substitutional Cu on an Ga site near the amorphous Al2O3/amorphous InGa3Zn2O8 interface, a-InGa3Zn2O8 side, 0.4 Å from interface 1, site with 4 O nearest neighbors
functional: TASK
remark: one site in one model; a metastable level in HSE06; the glass itself may hold the carrier
thermodynamic transition level ε(0/-1) relative to the valence band maximum of amorphous InGa3Zn2O8: 0.96 eV